Calculations on the reaction O-H* + MoO2Cl2 → O-MoO2Cl* + HCl at a full inhibitor layer of (diethylamino)trimethylsilane (bound by SiMe3(NEt2) + H* → SiC3H9* + C4H11N; 2.8 per nm²) on amorphous SiO2 surface bearing 4.1 OH groups per nm² (supercell area 1.45 nm², p_gas = 10 Pa) with transition-state theory on HSE06-D3(BJ)//r²SCAN+rVV10 (remark: not checked against measurements; one patch of a glass that a learned potential made; the slab has a lower form; with estimated vibrations) yield a log10 of the net rate per site in s⁻¹ at 250 °C, ignoring competing reactions of -7.6, a log10 of the net rate per site in s⁻¹ at 400 °C, ignoring competing reactions of -6.2 and a log10 of the net rate per site in s⁻¹ at 550 °C, ignoring competing reactions of -5.2.
Calculations on the reaction O-H* + HfCp(NMe2)3 → O-Hf(C5H5)(NMe2)2* + HNMe2 (HfCp(NMe2)3 = (cyclopentadienyl)tris(dimethylamido)hafnium) at a full inhibitor layer of butyltrihydroxysilane (bound by Si(nBu)(OH)3 + OH* → SiC4H11O3* + H2O; 4.2 per nm²), less one molecule per cell, on amorphous HfO2 surface bearing 6.7 OH groups per nm² (supercell area 1.19 nm², p_gas = 10 Pa) with transition-state theory on ωB97M-V//r²SCAN+rVV10 (remark: not checked against measurements; a lower path may exist; from a constrained structure, not a true saddle; one patch of a glass that a learned potential made; the final products' energy is unknown; the reference layer relaxed to a lower form; with estimated vibrations) yield a log10 of the net rate per site in s⁻¹ at 150 °C, ignoring competing reactions of -46.0, a log10 of the net rate per site in s⁻¹ at 250 °C, ignoring competing reactions of -38.6 and a log10 of the net rate per site in s⁻¹ at 350 °C, ignoring competing reactions of -33.5.
Calculations on the reaction O-H* + MoCl5 → O-MoCl4* + HCl at a full inhibitor layer of aniline (bound by aniline + OH* → C6H6N* + H2O; 3.9 per nm²), less one molecule per cell, on amorphous Ta2O5 surface bearing 4.7 OH groups per nm² (supercell area 1.27 nm², p_gas = 10 Pa) with transition-state theory on r²SCAN+rVV10 (remark: not checked against measurements; one patch of a glass that a learned potential made; the adsorbed precursor is ionized, so this holds only at about one per cell; the slab has a lower form; with estimated vibrations) yield a log10 of the net rate per site in s⁻¹ at 250 °C, ignoring competing reactions of 2.7, a log10 of the net rate per site in s⁻¹ at 400 °C, ignoring competing reactions of 2.0 and a log10 of the net rate per site in s⁻¹ at 550 °C, ignoring competing reactions of 1.6.
With transition-state theory on optB88-vdW//r²SCAN+rVV10, we obtain for the reaction HfCpCl3 → C5H4Cl3Hf* + H* (by C-H scission, with the H going to the surface's N; HfCpCl3 = trichloro(cyclopentadienyl)hafnium) on clean (100)-oriented TiN surface (supercell area 1.16 nm², p_gas = 10 Pa) (remark: r2SCAN+rVV10 missed its lab check on sticking probabilities; the product can fall back, so it assumes a further step that takes 1 s; with estimated vibrations) a log10 of the net rate per site in s⁻¹ at 150 °C, ignoring competing reactions of -11.2, a log10 of the net rate per site in s⁻¹ at 250 °C, ignoring competing reactions of -8.9, a log10 of the net rate per site in s⁻¹ at 350 °C, ignoring competing reactions of -7.3 and a log10 of the net rate per site in s⁻¹ at 450 °C, ignoring competing reactions of -6.2.
With transition-state theory on optB88-vdW//r²SCAN+rVV10, we obtain for the reaction [C2H3O2]* + AlMe3 → Me* + [C2H3O2]AlMe2* (AlMe3 = trimethylaluminium) at a full inhibitor layer of acetic acid (bound by AcOH → C2H3O2* + ½ H2; 6.7 per nm²) on pristine Cu(111) (supercell area 1.48 nm², p_gas = 10 Pa) (remark: not checked against measurements; from a constrained structure, not a true saddle; the product can fall back, so it assumes a further step that takes 1 s; the top may be a constrained point on the way into the layer; with estimated vibrations) a log10 of the net rate per site in s⁻¹ at 150 °C, ignoring competing reactions of -0.2, a log10 of the net rate per site in s⁻¹ at 250 °C, ignoring competing reactions of -0.2 and a log10 of the net rate per site in s⁻¹ at 350 °C, ignoring competing reactions of -0.8.
With transition-state theory on r²SCAN+rVV10, we obtain for the reaction [C2H5O]* + MoCl5 → Cl* + [C2H5O]MoCl4 at a full inhibitor layer of ethanol (bound by EtOH + OH* → C2H5O* + H2O; 5.4 per nm²) on amorphous Al2O3 with 7.2 OH per nm² (1.11 nm² cell, gas at 10 Pa) (remark: not checked against measurements; from a constrained structure, not a true saddle; in the adsorbed product the ligand only bridges to the surface; one patch of a glass that a learned potential made; the slab has a lower form; with estimated vibrations) a log10 of the net rate per site in s⁻¹ at 250 °C, ignoring competing reactions of 2.0, a log10 of the net rate per site in s⁻¹ at 400 °C, ignoring competing reactions of 1.0 and a log10 of the net rate per site in s⁻¹ at 550 °C, ignoring competing reactions of 0.4.
Calculations on the reaction BuSH → SBu* + H* (by S-H scission, with the H going to the surface's O; BuSH = butanethiol) on Ru(0001) with a (2×2) overlayer of 0.25 ML O in hcp hollow sites (supercell area 1.01 nm², p_gas = 10 Pa) with transition-state theory on optB88-vdW//r²SCAN+rVV10 (remark: r2SCAN+rVV10 missed its lab check on sticking probabilities; the product can fall back, so it assumes a further step that takes 1 s) yield a log10 of the net rate per site in s⁻¹ at 150 °C, ignoring competing reactions of 2.7, a log10 of the net rate per site in s⁻¹ at 250 °C, ignoring competing reactions of 2.4, a log10 of the net rate per site in s⁻¹ at 350 °C, ignoring competing reactions of 1.5 and a log10 of the net rate per site in s⁻¹ at 450 °C, ignoring competing reactions of -0.3.
With transition-state theory on optB88-vdW//r²SCAN+rVV10, we obtain for the reaction [C5H7O2]* + MoF6 → F* + [C5H7O2]MoF5* at a full inhibitor layer of acetylacetone (enol) (bound by Hacac → C5H7O2* + ½ H2; 2.7 per nm²) on pristine W(110) (supercell area 1.48 nm², p_gas = 10 Pa) (remark: not checked against measurements; each molecule is taken to wait as the bound ion; from a constrained structure, not a true saddle; its electronic state is in doubt; the adsorbed precursor is ionized, so this holds only at about one per cell; the product can fall back, so it assumes a further step that takes 1 s; with estimated vibrations) a log10 of the net rate per site in s⁻¹ at 250 °C, ignoring competing reactions of -8.2, a log10 of the net rate per site in s⁻¹ at 400 °C, ignoring competing reactions of -8.6 and a log10 of the net rate per site in s⁻¹ at 550 °C, ignoring competing reactions of -9.3.
Calculations on the reaction Mo(cht)(CO)3 → Mo(cht)(CO)2* + CO (Mo(cht)(CO)3 = tricarbonyl(cycloheptatriene)molybdenum) on a-MoO3 surface (4.1 OH nm⁻²) representing the native oxide of molybdenum (supercell area 1.46 nm², p_gas = 10 Pa) with transition-state theory on HSE06-D3(BJ)//r²SCAN+rVV10 (remark: r2SCAN+rVV10 missed its lab check on sticking probabilities; an electron probably moves on adsorption; an upper limit; from a constrained structure, not a true saddle; one patch of a glass that a learned potential made; with estimated vibrations) yield a log10 of the net rate per site in s⁻¹ at 150 °C, ignoring competing reactions of 1.8, a log10 of the net rate per site in s⁻¹ at 250 °C, ignoring competing reactions of 1.0, a log10 of the net rate per site in s⁻¹ at 350 °C, ignoring competing reactions of 0.5 and a log10 of the net rate per site in s⁻¹ at 450 °C, ignoring competing reactions of 0.1.
With transition-state theory on r²SCAN+rVV10, we obtain for the reaction Ru(EtCp)2 → C14H17Ru* + H* (by C-H scission; Ru(EtCp)2 = bis(ethylcyclopentadienyl)ruthenium) at a full inhibitor layer of (dimethylamino)trimethylsilane (bound by SiMe3(NMe2) → SiC5H14N* + ½ H2; 2.0 per nm²) on bare Mo(110) (1.54 nm² cell, gas at 10 Pa) (remark: not checked against measurements; assumes that the H is carried off; the inhibitors move aside, over an unknown barrier; with estimated vibrations) a log10 of the net rate per site in s⁻¹ at 150 °C, ignoring competing reactions of -5.2, a log10 of the net rate per site in s⁻¹ at 250 °C, ignoring competing reactions of -4.5 and a log10 of the net rate per site in s⁻¹ at 350 °C, ignoring competing reactions of -4.0.
With transition-state theory on rev-vdW-DF2//r²SCAN+rVV10, we obtain for the reaction O-H* + Ru(dmpd)2 → O-Ru(dmpd)* + Hdmpd (Ru(dmpd)2 = bis(2,4-dimethylpentadienyl)ruthenium) on amorphous TiO2 with 4.1 OH per nm² (1.46 nm² cell, gas at 10 Pa) (remark: this method missed its lab check on sticking probabilities; one patch of a glass that a learned potential made; the product can fall back, so it assumes a further step that takes 1 s) a log10 of the net rate per site in s⁻¹ at 150 °C, ignoring competing reactions of -1.0, a log10 of the net rate per site in s⁻¹ at 250 °C, ignoring competing reactions of 0.2, a log10 of the net rate per site in s⁻¹ at 350 °C, ignoring competing reactions of 0.6 and a log10 of the net rate per site in s⁻¹ at 450 °C, ignoring competing reactions of 0.4.
With transition-state theory on rev-vdW-DF2//r²SCAN+rVV10, we obtain for the reaction N-H* + MoOF4 → N-MoOF3* + HF on β-Si3N4(0001) with 6.0 OH and 6.0 NH per nm² (1.50 nm² cell, gas at 10 Pa) (remark: this method missed its lab check on sticking probabilities; a lower path may exist; includes a surface proton's move; other bonds change too; the slab has a lower form; with estimated vibrations) a log10 of the net rate per site in s⁻¹ at 150 °C, ignoring competing reactions of -17.4, a log10 of the net rate per site in s⁻¹ at 250 °C, ignoring competing reactions of -14.1, a log10 of the net rate per site in s⁻¹ at 350 °C, ignoring competing reactions of -11.8 and a log10 of the net rate per site in s⁻¹ at 450 °C, ignoring competing reactions of -10.1.
Calculations on the reaction Si-H* + Ru(C6H6)(chd) → Si-Ru(chd)(C6H6·H)* (Ru(C6H6)(chd) = (benzene)(1,3-cyclohexadiene)ruthenium) on Si(100)-2×1:H, with a single H on every dimer atom (supercell area 1.18 nm², p_gas = 10 Pa) with transition-state theory on ωB97M-V//r²SCAN+rVV10 (remark: r2SCAN+rVV10 missed its lab check on sticking probabilities; a higher saddle may lie on the way; a lower path may exist; an unconfirmed saddle; the product can fall back, so it assumes a further step that takes 1 s) yield a log10 of the net rate per site in s⁻¹ at 150 °C, ignoring competing reactions of -8.7, a log10 of the net rate per site in s⁻¹ at 250 °C, ignoring competing reactions of -9.9, a log10 of the net rate per site in s⁻¹ at 350 °C, ignoring competing reactions of -10.8 and a log10 of the net rate per site in s⁻¹ at 450 °C, ignoring competing reactions of -11.3.
With transition-state theory on rev-vdW-DF2//r²SCAN+rVV10, we obtain for the reaction Cl* + GeH4 → H* + GeH3Cl on Si0.5Ge0.5(100)-(2×1), with one Cl on each dimer atom (1.22 nm² cell, gas at 10 Pa) (remark: this method missed its lab check on sticking probabilities; one random arrangement of the alloy) a log10 of the net rate per site in s⁻¹ at 150 °C, ignoring competing reactions of -12.3, a log10 of the net rate per site in s⁻¹ at 250 °C, ignoring competing reactions of -9.6, a log10 of the net rate per site in s⁻¹ at 350 °C, ignoring competing reactions of -7.8 and a log10 of the net rate per site in s⁻¹ at 450 °C, ignoring competing reactions of -6.4.
With transition-state theory on HSE06-D3(BJ)//r²SCAN+rVV10, we obtain for the reaction [C6H5N]H* + Hf(NMe2)4 → [C6H5N]Hf(NMe2)3* + HNMe2 (Hf(NMe2)4 = tetrakis(dimethylamido)hafnium) at a full inhibitor layer of aniline (bound by aniline + OH* → C6H6N* + H2O; 4.3 per nm²) on amorphous InGaZnO4 surface bearing 6.9 OH groups per nm² (supercell area 1.16 nm², p_gas = 10 Pa) (remark: not checked against measurements; a higher saddle may lie on the way; from a constrained structure, not a true saddle; one patch of a glass that a learned potential made; the slab has a lower form; with estimated vibrations) a log10 of the net rate per site in s⁻¹ at 150 °C, ignoring competing reactions of -37.0, a log10 of the net rate per site in s⁻¹ at 250 °C, ignoring competing reactions of -31.1 and a log10 of the net rate per site in s⁻¹ at 350 °C, ignoring competing reactions of -27.0.
With transition-state theory on optB88-vdW//r²SCAN+rVV10, we obtain for the reaction O-H* + Hf(NEtMe)4 → O-Hf(NEtMe)3* + HNEtMe (Hf(NEtMe)4 = tetrakis(ethylmethylamido)hafnium) on wurtzite-type CoO(0001) surface with a bridging OH coverage of 5.7 nm⁻² (model of the native oxide of Co) (supercell area 1.40 nm², p_gas = 10 Pa) (remark: r2SCAN+rVV10 missed its lab check on sticking probabilities; includes a rearrangement of the surface; this method nearly closes the oxide's gap) a log10 of the net rate per site in s⁻¹ at 150 °C, ignoring competing reactions of 4.1, a log10 of the net rate per site in s⁻¹ at 250 °C, ignoring competing reactions of 4.1, a log10 of the net rate per site in s⁻¹ at 350 °C, ignoring competing reactions of 4.0 and a log10 of the net rate per site in s⁻¹ at 450 °C, ignoring competing reactions of 4.0.